Crystal, Symmetry, System, Method, Result, measured
PtHfTeSe6, P1, -, r2SCAN+rVV10, density 6.85 g/cm³; energy above competing phases 27 meV/atom; cohesive energy 4.15 eV/atom; states at Fermi level 0.07 per eV per atom, -
MnTeO3, "Pnma, no. 62", -, r2SCAN+U, density 5.83 g/cm³; energy above competing phases 38 meV/atom, -
ScBO3, "P-1, no. 2", -, DFT (r2SCAN), density 3.68 g/cm³; cohesive energy 6.84 eV/atom, "ScBO3 (calcite, R-3c): density 3.47 g/cm³ (X-ray)"
La3Cr2N6, "I4/mmm, no. 139", -, DFT (r2SCAN), density 6.77 g/cm³; energy above competing phases 111 meV/atom; cohesive energy 5.51 eV/atom; states at Fermi level 0.37 per eV per atom, -
TeO2, "P2_1/m, no. 11", nonmagnetic calculation, r2SCAN+rVV10, density 5.71 g/cm³; cohesive energy 3.76 eV/atom, "TeO2 (P41212): cohesive energy 3.57 eV per atom (heats of formation); TeO2 (tetragonal 422, P41212): density 5990 kg/m³"
NiAs2S4, "R-3m, no. 166", -, r2SCAN+rVV10, density 4.34 g/cm³; energy above competing phases 97 meV/atom; cohesive energy 3.53 eV/atom, -
Ti7Si3, "Cmme, no. 67", -, DFT (r2SCAN), density 4.47 g/cm³; energy above competing phases 28 meV/atom; cohesive energy 5.29 eV/atom; states at Fermi level 0.50 per eV per atom, -
In2Ge, P21/m, -, DFT (r2SCAN), density 6.06 g/cm³; cohesive energy 2.81 eV/atom; states at Fermi level 0.32 per eV per atom, -
Li3CoMnGaMo2O8, "P2, no. 3", -, r2SCAN+U, density 5.53 g/cm³, -
MgNi5As4, "P-3m1, no. 164", -, r2SCAN+rVV10, density 6.90 g/cm³; energy above competing phases 152 meV/atom; cohesive energy 4.10 eV/atom; states at Fermi level 0.55 per eV per atom, -
Rb2LiSc3S6, "R-3m, no. 166", -, r2SCAN+rVV10, density 3.19 g/cm³; energy above competing phases 20 meV/atom; cohesive energy 4.86 eV/atom, -
Mg2VO3, I4/mmm, -, r2SCAN+U, density 4.25 g/cm³; energy above competing phases 14 meV/atom, -